Relaxed structures from a DFT study of the reaction RhCl(CO)* → RhCl* + CO* on Al/Rh-terminated RhAl(110) precovered with 4.0 Cl per nm²

They can include metastable forms and reference structures, such as a clean host or a free molecule. Learned potentials proposed many of the starting structures, and made any amorphous part.

A slab (Al32Cl4Rh32), relaxed in rev-vdW-DF2 with the first 32 atoms held:
68
Lattice="10.3569 0 0 -3.4523 9.7646 0 0 0 22.5" pbc="T T F"
Rh 0.863 1.221 6
Al 3.452 1.221 6
Rh 6.042 1.221 6
Al 8.631 1.221 6
Al 0 3.662 6
Rh 2.589 3.662 6
Al 5.178 3.662 6
Rh 7.768 3.662 6
Rh -0.863 6.103 6
Al 1.726 6.103 6
Rh 4.315 6.103 6
Al 6.905 6.103 6
Al -1.726 8.544 6
Rh 0.863 8.544 6
Al 3.452 8.544 6
Rh 6.042 8.544 6
Al 0 0 8.114
Rh 2.589 0 8.114
Al 5.178 0 8.114
Rh 7.768 0 8.114
Rh -0.863 2.441 8.114
Al 1.726 2.441 8.114
Rh 4.315 2.441 8.114
Al 6.905 2.441 8.114
Al -1.726 4.882 8.114
Rh 0.863 4.882 8.114
Al 3.452 4.882 8.114
Rh 6.042 4.882 8.114
Rh -2.589 7.324 8.114
Al 0 7.324 8.114
Rh 2.589 7.324 8.114
Al 5.179 7.324 8.114
Rh 0.86 1.211 10.194
Rh 6.046 1.218 10.183
Al -0.001 3.663 10.212
Rh 2.597 3.668 10.195
Al 5.181 3.662 10.215
Rh 7.774 3.671 10.199
Rh -0.871 6.094 10.199
Rh 4.316 6.102 10.223
Al -1.724 8.542 10.215
Rh 0.867 8.541 10.182
Al 3.458 8.54 10.221
Rh 6.044 8.544 10.223
Al 3.461 1.214 10.263
Al 8.63 1.223 10.264
Al 1.724 6.103 10.264
Al 6.914 6.097 10.262
Al 1.816 2.378 12.325
Rh 4.396 2.447 12.262
Al 6.994 2.39 12.35
Rh -0.765 2.455 12.255
Rh 0.883 4.786 12.257
Rh 6.057 4.782 12.26
Rh -2.487 7.342 12.26
Al 0.078 7.256 12.349
Rh 2.578 7.401 12.267
Rh -0.841 9.687 12.263
Rh 4.238 9.749 12.267
Al 5.119 0.043 12.393
Al 10.278 0.069 12.414
Al 3.362 4.934 12.415
Al 5.295 7.242 12.351
Al 8.549 4.939 12.479
Cl -0.635 4.112 14.321
Cl 4.535 4.233 14.301
Cl 4.218 7.998 14.264
Cl -2.475 8.965 14.3
